compound, space group, system, method, remark, result
gas-phase reaction MoF6 + SiH4 → MoHF5 + SiH3F, -, -, transition-state theory on CCSD(T)//PBE0-D3(BJ), not checked against measurements, log10 of the reaction frequency per molecule (s⁻¹) in 100 Pa of co-reactant at 200 °C -7.4; log10 of the reaction frequency per molecule (s⁻¹) in 100 Pa of co-reactant at 300 °C -5.6; log10 of the reaction frequency per molecule (s⁻¹) in 100 Pa of co-reactant at 400 °C -4.2
cubic Au, Fm-3m, "suspended (111)-oriented film, 2.38 nm in thickness,, 10 ML thick", RPBE on rescaled r²SCAN geometries, -, "g(E_F), electronic density of states per atom at the Fermi level 0.302 states/(eV atom)"
NH2(ads) → NH(ads) + H(ads) on the Ru(10-11) surface, -, -, harmonic transition-state theory on rev-vdW-DF2, this method missed its lab check on barriers, log10 of the forward rate constant in s⁻¹ at 200 °C 7.3; log10 of the forward rate constant in s⁻¹ at 300 °C 8.4; log10 of the forward rate constant in s⁻¹ at 400 °C 9.1; base-10 logarithm of the per-site reverse rate constant in s⁻¹ at 300 °C and unit coverages 1.6
underdense amorphous InGaZnO4 of density 5.24 g/cm³, -, "O atom (bonded to 2 In and 2 Zn; 3.68 Å from the defect) at an O vacancy (charge 0; the missing O was bonded to 1 In, 1 Ga and 1 Zn; nearest metals In at 1.4 Å, Ga at 1.4 Å, Zn at 2.6 Å, Zn at 3.4 Å and Zn at 3.5 Å)", DFT (r2SCAN), not checked against measurements; a learned potential made the glass; with the core hole its sign may differ, "ΔE_B(O 1s, initial state) with respect to the pristine-film O average -0.13 eV; initial-state O 1s core-level shift (CLS) from the same atom's binding energy in the pristine structure 0.07 eV"
H3PO4-induced Ti–O bond scission in Ti(OH)3-OSi(OH)3 (a cluster representing titanium silicate) in water, -, "1 M etchant, 3 more waters treated explicitly, bond from the metal to the incoming group forms first", ωB97M-V/C-PCM//B3LYP-D4, "this method missed its lab check; the metal has fewer neighbors than in many solids, so may react far more easily than its film; the metal may hold too few waters; ωB97M-V's barriers on metals are below measured ones; forms with a further bridge, which can be much lower, were left out", "effective activation Gibbs energy at 25 °C (maximum rise above the lowest preceding minimum, reactants and off-path minima included) 52.8 kJ mol⁻¹; log10 of the Eyring rate constant per bond (s⁻¹) at 25 °C and 1 M etchant 3.5"
amorphous 1:3:2 indium-gallium-zinc oxide, -, "O atom (bonded to 1 In, 1 Ga and 1 Zn at 1.86 to 2.12 Å), sample 4, generated by quenching, no defect introduced", HSE06 on r²SCAN geometries, "such values missed their lab check; a learned potential made the glass; the sign means little, as η is near 1", ¹⁷O quadrupole coupling constant (C_Q) 6.01 MHz
conversion of HF and SiCl3(OH) to HCl and SiFCl2(OH) in an aqueous medium, -, "1 M undissociated species in pure water, implicit solvent only", DLPNO-CCSD(T)/CBS//B3LYP-D4 plus ωB97M-V/SMD solvation, checked against only a few measurements; the continuum hydrates HF too weakly, free energy of reaction ΔG_r (T = 25 °C) -43.5 kJ mol⁻¹
Co solute at the Σ7(321)[-111] STGB of fcc Cu, -, "Cu-site substitution at the loosest site, GB area per solute 0.96 nm²", DFT (r2SCAN), this method missed its lab check, segregation energy relative to a substitutional site in bulk Cu (negative = favorable segregation) -0.02 eV
FeB-type HfSi, -, -, RPBE + Boltzmann transport, the same calculation in r2SCAN missed its lab check, "ρ_ph along the a axis at 673 K 52.2 μΩ·cm; electron-phonon resistivity at 673 K along [010] 48.7 μΩ·cm; electron-phonon resistivity at 673 K along [001] 51.1 μΩ·cm; phonon-limited electrical resistivity at 673 K, averaged over directions 50.6 μΩ·cm"
gas-phase reaction [SrH2]2 → 2 SrH2, -, -, ωB97M-V//PBE0-D3(BJ), not checked against measurements, dissociation enthalpy at 298 K 232.8 kJ mol⁻¹; Gibbs free energy change of the reaction at 298 K and 1 bar 186 kJ mol⁻¹; Gibbs free energy change of the reaction at 500 K and 1 bar 155 kJ mol⁻¹; Gibbs free energy change of the reaction at 700 K and 1 bar 124 kJ mol⁻¹
Si(100)-(2×1) passivated with one H per dimer atom (two per dimer), -, "etch step (*Si)SiF3 + HF(g) + H2O(g) → *SiH + H2O(g) + SiF4(g) (HF breaking the last Si-Si back bond, with H2O as the proton's relay; once the site has reacted with 2 HF), A = 1.18 nm² per surface cell", r²SCAN+rVV10, -, lower bound on the imaginary frequency of the transition state 83 cm^-1
Ta2AlC, P63/mmc, Cu on C's site, DFT (r2SCAN), not checked against measurements, dissolution energy of Cu with bulk Cu and diamond as reference states 5.13 eV